DFT results

r2SCAN shifted to the HSE06 gap predicts that CdMnO₆Po (space group P3̄1c) has a zero-frequency electronic refractive index of 2.36, an ε∞ of 5.55, a n(589 nm) of 2.52, a long-wavelength birefringence of 0.256, a birefringence at 589 nm of 0.321 and a direct-transition absorption onset at α = 1 × 10⁴ cm⁻¹ of 2.91 eV.
r2SCAN+rVV10 gives CPO2NF2 (space group I-4) an energy separation ΔE to the next valence band of 0.05 eV.
r²SCAN gives La2MgNi4Ga3 (space group P-4m2) a (ρλ)_max (worst transport axis) of 24.7 ×10⁻¹⁶ Ω m².
r²SCAN gives As₂S₃ (space group R3̄m) an electronic band gap at the r2SCAN level without SOC of 0.96 eV. As measured, As2S3 (orpiment, P21/c) has a band gap of 2.6 eV (approximate).
r²SCAN gives MgNdPt (space group P6̄2m) a stiffness matrix element C11 of 108 GPa, a stiffness matrix element C12 of 65.6 GPa, a stiffness matrix element C13 of 72.0 GPa, a stiffness matrix element C33 of 113 GPa and a stiffness matrix element C44 of 31.8 GPa.
r²SCAN predicts that Hf5Co4Pd (space group P4/mmm) has an average volume per atom of 16 Å³/atom.
r²SCAN predicts that KNaO₃Te (space group P3̄) has a closest Te–O contact distance of 1.86 angstrom, a closest Na–O contact distance of 2.37 angstrom and a closest K–O contact distance of 2.68 angstrom.
r²SCAN gives the 119Sn Mössbauer spectrum of NbPd15Sn4 (space group P4/mmm) a mean IS (vs. CaSnO₃ or SnO₂) of 1.68 mm/s.
r²SCAN predicts that Bi₃O₃S (space group R3̄) has a shear elastic modulus of 25.5 GPa, a tensile modulus of 59.5 GPa, a transverse contraction ratio of 0.17, a calculated density of 8.31 g/cm³, a bulk modulus under hydrostatic loading of 29.2 GPa and a universal elastic anisotropy index of 0.71.
r²SCAN gives Hf₂MnNi₉ (space group P4/mmm) a magnetization of 0.45 T and a P(EF) of -23 %.
r²SCAN predicts that AgAu₅ (space group P4/mmm) has a reflectance dip wavelength of 430 nm and a R at the reflectance dip of 39 %.
r²SCAN predicts that Pd2CrSe2 (space group Ibam) has a D(EF) of 0.30 per eV per atom.
r2SCAN+rVV10 shifted to the HSE06 gap gives C₁₅H₁₂N₂O₄ (space group P1̄) a direct-transition absorption onset at α = 1 × 10⁴ cm⁻¹ of 2.82 eV, a computed offset of the absorption onset above the band gap of 0.02 eV, a direct-transition absorption onset at α = 10 × 10⁴ cm⁻¹ of 3.63 eV, an absorption coefficient at 589 nm from direct transitions of 0.00 per μm and an ideal solar conversion efficiency of a 0.5 micron thick PV cell without phonon-assisted absorption of 5.2 %.
r²SCAN predicts that Ba₅Mg₄Sr (space group P4/mmm) has a mean Bader charge on barium atoms of 0.85 e, a mean Bader charge on strontium atoms of -0.22 e and a mean Bader charge on magnesium atoms of -1.00 e.
r²SCAN predicts that Fe₄HfZn (space group F4̄3m) has an ε1 at 633 nm of -1.1 and a dielectric loss factor ε″ at 633 nm wavelength of 18.
r²SCAN gives C₃Cr₄P₃V₂ (space group C2/c) a mean Bader basin volume V_Bader of V of 8.3 Å³, a mean Bader basin volume V_Bader of Cr of 8.4 Å³, a mean Bader basin volume V_Bader of C of 10.5 Å³ and a mean Bader basin volume V_Bader of P of 16.4 Å³.
r²SCAN predicts that Cu₂F₁₁Sr (space group I4/mcm) has a magnitude of e²qQ/h at the Cu site of 57.8 MHz and a highest nuclear quadrupole resonance frequency of copper of 28.9 MHz.
r2SCAN+rVV10 gives KLaTe2 (space group R-3m) an electron effective mass in the ab plane of 0.55 m0 and a c-axis electron effective mass of 0.67 m0.
r²SCAN predicts that BiGa₂Mg₅ (space group I4/mcm) has an interband contribution to ε2 at 3 eV of 17 and an interband contribution to ε2 at 5 eV of 3.6.
r²SCAN predicts that BeCrKS₃ (space group Cmcm) has an average volume per atom of 19 Å³/atom.
HSE06 gives O₄PaV (space group Cmmm) a computed direct band gap of 2.42 eV and a computed band gap with SOC of 2.42 eV.
r²SCAN predicts that CuPdPtTi (space group F4̄3m) has a plasma frequency of 5.14 eV, an RMS Fermi velocity of 4.95 ×10⁵ m/s and a product of resistivity and mean free path of 9.40 ×10⁻¹⁶ Ω m².
r2SCAN+rVV10 gives Cl₆CsNa₂Pu (space group R3) a magnetization of 0.20 T.
r²SCAN gives Y4AlSbS9 (space group Aea2) an Y 4d orbital occupancy per atom of 1.7, an Al 3p orbital occupancy per atom of 1.6, a Sb 5s orbital occupancy per atom of 1.8, a band center ε_5s − E_VBM of occupied Sb states of -7.93 eV, a Sb 5p orbital occupancy per atom of 2.4 and a S 3p orbital occupancy per atom of 4.7.
r²SCAN predicts that FO₈PaS₂ (space group P3̄m1) has an average volume per atom of 12 Å³/atom.
r²SCAN predicts that CaPt2O4 (space group P42/mmc) has a reflectance at a wavelength of 450 nm of 13 %, a reflectance at a wavelength of 550 nm of 43 %, a reflectance at a wavelength of 633 nm of 43 % and a reflectance at a wavelength of 650 nm of 44 %.
r²SCAN gives AlYZn₃ (space group I4mm) an ε1 at 633 nm of 1.3 and a dielectric loss factor ε″ at 633 nm wavelength of 15.
r²SCAN predicts that As₂BiP₃Sc₆ (space group C2/m) has a closest Sc–P contact distance of 2.60 angstrom, a closest Sc–As contact distance of 2.73 angstrom and a closest Sc–Bi contact distance of 2.88 angstrom.
r²SCAN gives PScTeY (space group R3m) a perceptual lightness L* of 64, a CIE 1976 a* coordinate of 5, a CIELAB b* (+ yellow, − blue) of -1 and a CIELAB chroma C* of 5.
r²SCAN gives BaGa4Al3 (space group P4/mmm) a bulk modulus B0 of 58 GPa.
r²SCAN predicts that GeV (space group P2₁3) has a magnitude of e²qQ/h at the Ge site of 40.2 MHz and a highest nuclear quadrupole resonance frequency of germanium of 6.70 MHz.
r2SCAN+rVV10 shifted to the HSE06 gap gives Cl₂I₄K₂Tc (space group C2/m) a n(589 nm) at 29° from the a axis of 2.23, an index of refraction at 589 nm for light polarized 10° from the c-axis of 2.76 and a refractive index for 589 nm light polarised parallel to the b-axis of 2.94.